Computed values

bare Cu₂O(111) slab, etch step F2(g) → F (on 1 Cu) + F (on 3 Cu), with the surface's Cu-Cu and Cu-Cu formed, and Cu-Cu and Cu-Cu parted (F2 breaking its F-F bond), periodic slab with a lateral area of 1.24 nm² by RPBE//r2SCAN+rVV10 (remark: not checked against measurements; a state is metallic, and so sensitive to the k-mesh; the surface is metastable, as it has a lower form) => reaction energy (from the separated reactants to the product) -4.58 eV
the reaction AlH2(acac)* → AlH2* + acac* on Al/Ru-terminated RuAl(110), acac: acetylacetonate by optB88-vdW//rev-vdW-DF2 (remark: this method puts whole depositions too far uphill) => reaction energy (each species adsorbed separately) 1.19 eV
Si₂N₂O (amorphous, surface groups per nm²: 1.7 NH₂, 3.4 OH, 3.4 NH), etch step (*N)(*O)2Si(NH2) + HF(g) + NH3(g) → (*N)(*O)2SiF + NH3(g) + NH3(g) (HF replacing NH2, with NH3 as the proton's relay), Si center, neighbors before reaction O (1.63 Å), O (1.64 Å), N (1.71 Å) and N (1.72 Å), scission of the 1.71 Å bond, 1.18 nm² cell by HSE06-D3(BJ)//r2SCAN+rVV10 (remark: not checked against measurements; its edge-sharing tetrahedra may be unusually reactive; one patch of a glass that a learned potential made; one site of one small amorphous model; the surface is metastable, as it has a lower form) => reaction energy (from the separated reactants to the separated products) -0.82 eV, reaction energy (from the separated reactants to the adsorbed products, before desorption) -2.14 eV, desorption energy of both gaseous products 1.32 eV
HfSiO₄ in non-crystalline form, reaction Si-O + HBr → Si-Br + H-O of one molecule with one Si-O bond, average of 3 typical bonds by r2SCAN+rVV10 (remark: this method missed its lab check on reaction energies; a learned potential made the glass; the search is unsure in glasses with a metal; many such bonds gave no path; at some sites the attacked bond doesn't fully break) => reaction energy (from the free gas and the empty glass, negative if favourable) 1.02 eV
β-Si₃N₄(0001) with surface group densities of 6.0 nm⁻² for NH₂ and 6.0 nm⁻² for NH, etch step (*N)SiF3 + COF2(g) → *N(COF) + SiF4(g) (COF2 breaking the last Si-N back bond; once the site has reacted with 2 HF; the site also has a dative bond), periodic slab with a lateral area of 1.50 nm² by RPBE//r2SCAN+rVV10 (remark: not checked against measurements; other bonds change too; the by-product is still bonded; the reference surface relaxed to a lower form) => reaction energy (from the separated reactants to the adsorbed products, before desorption) -0.58 eV, desorption energy of the gaseous product -0.74 eV
surface step HI* + O* → OH* + I* over Al-terminated NiAl(100) by RPBE//rev-vdW-DF2 (remark: not checked against measurements) => reaction energy (each species adsorbed separately) -1.88 eV
Ge(110), with one F on each top Ge atom, etch step (*Ge)(*GeF)GeF2 + F(g) → (*Ge)GeF3 + *GeF• (F• breaking the Ge-Ge chain bond; once the site has reacted with 1 F2), 1.36 nm² cell by HSE06-D3(BJ)//r2SCAN+rVV10 with a ωB97M-V cluster correction (remark: not checked against measurements) => reaction energy (from the separated reactants to the product) -3.22 eV
otherwise unpassivated GaSb(110) surface, reaction C2H5* + H* → C2H6(g) (recombinative desorption) at two top atoms that face each other across a trough (Ga-C2H5 and Sb-H), 1.58 nm² slab cell by rev-vdW-DF2//r2SCAN+rVV10 (remark: not checked against measurements) => reaction energy (to the separated products) -0.78 eV, reaction energy (to the adsorbed products, before desorption) -0.98 eV, desorption energy of the gaseous product 0.20 eV
CH₂CC* → CHCC* + H* over the clean Al-terminated D023-ZrAl₃(110) surface by rev-vdW-DF2 (remark: not checked against measurements) => reaction energy (each species adsorbed separately) 0.05 eV
otherwise passivated Si(001)-(2×1):H surface, reaction Ga(CH3)2* + H* → GaCH3* + CH4(g) (elimination from an adsorbed fragment; the group's CH3 leaves with the other site's H) at the two atoms of one dimer (Ge-Ga(CH3)2 and Ge-H), periodic cell with a 2.36 nm² cross section by HSE06-D3(BJ)//r2SCAN+rVV10 with a ωB97M-V cluster correction (remark: not checked against measurements) => reaction energy (to the separated products) 0.86 eV, reaction energy (to the adsorbed products, before desorption) 0.67 eV, desorption energy of the gaseous product 0.19 eV
elementary step N₂H₄* → NH₂NH* + H* on CH₃-covered Ru(0001) with 5.9 preadsorbed CH₃ per nm², simulation cell of 1.02 nm² in the surface plane by rev-vdW-DF2 (remark: not checked against measurements) => reaction energy (each species adsorbed separately) -0.58 eV
bare TiN(100), reaction MgCp2 → Mg(C5H5)* + C5H5* (dissociative adsorption), 1.16 nm² cell by RPBE//r2SCAN+rVV10 (remark: not checked against measurements; a structure isn't fully relaxed) => reaction energy (from the separated reactants to the product) 1.11 eV
MoI* → Mo* + I* on Si-terminated Mo₃Si(110) with 11.8 Si/nm² preadsorbed, simulation cell of 1.35 nm² in the surface plane by r2SCAN+rVV10//rev-vdW-DF2 (remark: this method puts whole depositions too far uphill; the surface itself rearranges) => reaction energy (each species adsorbed separately) 0.28 eV
decomposition of SiFI₃* into SiI₃* and F* over Si/Ti-terminated TiSi₂(131) in the C54 phase (lattice constants ordered a < b < c) by r2SCAN+rVV10//rev-vdW-DF2 (remark: not checked against measurements; an adsorbate has partly split; close to its periodic image, so may depend on the cell's size) => reaction energy (each species adsorbed separately) -1.01 eV
splitting of surface-bound CoCl₂ into adsorbed CoCl and one chlorine adatom on the silicon-terminated (111) face of CoSi₂ precovered with 6.3 iodine atoms per square nanometer, simulation cell of 1.12 nm² in the surface plane by rev-vdW-DF2 (remark: this method puts whole depositions too far uphill; the layer rearranges into a lower form than its reference; the layer has a lower arrangement that the search missed) => reaction energy (each species adsorbed separately) -0.49 eV
LaF₃(0001) facet, ligand transfer F* + TiBr4 → Br* + TiFBr3, which hands Br to a top La atom (originally bonded to 9 F), lateral cell area of 1.33 nm² by rev-vdW-DF2//r2SCAN+rVV10 (remark: not checked against measurements; other bonds change too) => reaction energy (from the separated reactants to the separated products) -0.27 eV, reaction energy (from the separated reactants to the adsorbed products, before desorption) -1.26 eV, desorption energy of the gaseous product 0.99 eV
HfSi(210) surface reaction CH₃CH₂CH* → CH₃CH₂C* + H* (Si-terminated slab, cell edges b < c < a) by optB88-vdW//rev-vdW-DF2 (remark: not checked against measurements) => reaction energy (each species adsorbed separately) 0.39 eV
CH₃OH* → CH₂OH* + H* on Rh(111) precovered with 1.3 hfac nm⁻², 1.57 nm² cell, hfac: hexafluoroacetylacetonate by r2SCAN+rVV10//rev-vdW-DF2 (remark: not checked against measurements; the slab's lower magnetic state isn't used) => reaction energy (each species adsorbed separately) -0.03 eV
ZnSnO₃ in non-crystalline form, reaction Sn-O + H2 → Sn-H + H-O of one molecule with one Sn-O bond, for a representative 2.09 Å bond between the Sn under attack (bound to 6 O) and the leaving-group O (bound to 2 Sn and 1 Zn, at 98° and 108° to the bond) by r2SCAN+rVV10 (remark: this method missed its lab check on reaction energies; a learned potential made the glass; other bonds change too; the search is unsure in glasses with a metal; reducing the cations instead may be far more favourable) => reaction energy (from the free gas and the empty glass, negative if favourable) 1.69 eV
surface step Ir(COD)* + O* → Ir(cyclo[CH₂CH₂CHCHCH₂CHCHCH])* + OH* on Ir(100), cod: 1,5-cyclooctadiene by RPBE//rev-vdW-DF2 (remark: this method puts whole depositions too far uphill) => reaction energy (each species adsorbed separately) 0.01 eV
SiH₂I₂* → SiHI₂* + H* on Cl-precovered Ni/Si-terminated NiSi(111) (6.9 Cl/nm²), simulation cell of 1.16 nm² in the surface plane by rev-vdW-DF2 (remark: not checked against measurements; it may split as it lands; the layer rearranges into a higher form than its reference, and a lower one may exist) => reaction energy (each species adsorbed separately) 0.27 eV
glassy SiO_x at x = 1.75 (Si₄₀O₇₀ structural model), reaction Si-Si + H2 → Si-H + H-Si of one molecule with one Si-Si bond, at one 2.33 Å bond picked for a low transition state and as typical, with the attacked Si bonded to 3 O and 1 Si, and the leaving Si to 2 O and 2 Si at angles of 103°, 113° and 114° to the bond by r2SCAN+rVV10 (remark: this method missed its lab check on reaction energies; the glass is a bond-switching model) => reaction energy (from the free gas and the empty glass, negative if favourable) 0.46 eV
SiCl₃CH₃(a) → SiCl₂CH₃(a) + Cl(a) on Ti₅Si₃(0001)-Si/Ti by RPBE//rev-vdW-DF2 (remark: not checked against measurements; the program warned about an electronic state) => reaction energy (each species adsorbed separately) -2.92 eV
otherwise uncovered AlN(112̄0), reaction H2O(g) + C2H5* → OH* + C2H6(g) (exchange with a surface group; the molecule's H atom bonds to the surface group's C atom, and the rest of the molecule stays on the surface) at a surface Al atom, one N neighbour carrying H, 1.07 nm² slab cell by HSE06-D3(BJ)//r2SCAN+rVV10 (remark: not checked against measurements) => reaction energy (from the separated reactants to the separated products) -1.45 eV
the reaction Al(CH3)2Cl* → Al(CH3)2* + Cl* on Al/Co-terminated CoAl(110) precovered with 14.3 Al per nm², 0.91 nm² cell by optB88-vdW//rev-vdW-DF2 (remark: this method puts whole depositions too far uphill; it may split as it lands; an adsorbed state may be short-lived) => reaction energy (each species adsorbed separately) 0.17 eV
dissociation of cyclo[CH(SiI)CHCHCHCH]* into cyclopentadienyl* and SiI* on the Si-terminated (021) surface of ZrSi₂ (axes c < a < b) by RPBE//rev-vdW-DF2 (remark: not checked against measurements) => reaction energy (each species adsorbed separately) -0.70 eV
elementary step Pt(CH₂CHCH₂)* + * → Pt* + CH₂CHCH₂* on Pt(111) by RPBE//rev-vdW-DF2 (remark: this method puts whole depositions too far uphill) => reaction energy (each species adsorbed separately) 0.58 eV
CHCHCCHC* decomposition to CHCHCCH* + C* on Mo/Si-terminated MoSi₂ (110) of the tetragonal polymorph by r2SCAN+rVV10//rev-vdW-DF2 (remark: not checked against measurements) => reaction energy (each species adsorbed separately) -0.17 eV
surface-fluorinated α-Al₂O₃(0001), 10.2 F nm⁻², ligand transfer F* + BCl3 → Cl* + BFCl2, which hands Cl to a top Al atom (originally bonded to 2 O and 2 F; already with 2 Cl in place of as many F), lateral cell area of 1.37 nm² by rev-vdW-DF2//r2SCAN+rVV10 (remark: not checked against measurements; the ligand ends on another atom; the starting surface has a lower form) => reaction energy (from the separated reactants to the separated products) -0.35 eV
H-covered Si(110) with one adatom bound to each topmost Si, etch step (*Si)SiF3 + F2(g) → *SiF + SiF4(g) (F2 breaking the last Si-Si back bond; once the site has reacted with 2 HF), periodic slab with a lateral area of 1.25 nm² by RPBE//r2SCAN+rVV10 (remark: not checked against measurements; may include the relief of strain in an etched pit) => reaction energy (from the separated reactants to the separated products) -9.43 eV
Al₃O₃N in non-crystalline form, reaction Al-O + H2 → Al-H + H-O of one molecule with one Al-O bond, average of 3 typical bonds by r2SCAN on r2SCAN+rVV10 geometries (remark: the same calculation in r2SCAN+rVV10 missed its lab check on reaction energies; a learned potential made the glass; the search is unsure in glasses with a metal; at some sites the attacked bond doesn't fully break) => reaction energy (from the free gas and the empty glass, negative if favourable) 2.21 eV
elementary step *NH₃ → *NH₂ + *H over Sc/Si-terminated ScSi(010) (lattice parameters ordered c < a < b) by r2SCAN+rVV10//rev-vdW-DF2 (remark: not checked against measurements) => reaction energy (each species adsorbed separately) -0.79 eV